Simulation summary

monoclinic SiGe (P2_1/m, #11), +1.2% biaxial strain in the (001) plane by GFN1-xTB (tight binding) (remark: doubtful: the gap is so narrow that the bands may be inverted) => electron band mass 0.20 m0
triclinic Be4I5Br3 (P1, #1) by PBEsol+D3(BJ)+SOC => electron band mass 0.89 m0
α-Si3N4, -1% biaxial strain in the (0001) plane by GGA-PBE => electron band mass 0.70 m0 [observed: Si3N4 (amorphous): electron mass 0.5 m_e (film, approximate value)]
orthorhombic GeSiO4 (Cmmm, #65) by r²SCAN => electron band mass 0.37 m0
Mg4SnSiO8 (P3m1), on the lattice of Mg4GeSiO8 by GGA-PBEsol => electron band mass 0.43 m0
ferroelectric LiNbO3 (R3c) by GGA-PBE (remark: doubtful) => electron band mass 1.13 m0
triclinic HFeO2 (P-1, #2), at 4 GPa by GGA-PBEsol (remark: doubtful) => electron band mass 4.75 m0
AlB3N4 (Imm2), at 2 GPa by PBE+D3(BJ) => electron band mass 0.56 m0
tetragonal CsKMgSe2 (P-4m2, #115) by r²SCAN => electron band mass 0.32 m0
tetragonal LaCuOTe (P4/nmm, #129) by r²SCAN => electron band mass 0.44 m0
orthorhombic GeSi15 (Amm2, #38) by GGA-PBEsol (remark: doubtful) => electron band mass 0.26 m0
orthorhombic AlB2N3 (Imm2, #44), +2.25% shear strain between [010] and [001] by GGA-PBE => electron band mass 0.41 m0
α-Sb2O3, -0.5% biaxial strain in the (001) plane by LDA => electron band mass 0.76 m0
orthorhombic Na2TaNbO6 (Pmm2, #25) by GGA-PBEsol (remark: doubtful) => electron band mass 0.41 m0
orthorhombic BaPbSn2O6 (Amm2, #38), -0.5% biaxial strain in the (001) plane by GGA-PBEsol => electron band mass 0.24 m0
InAlZnO4 (R3m), +1% biaxial strain in the (0001) plane by GGA-PBE => electron band mass 0.24 m0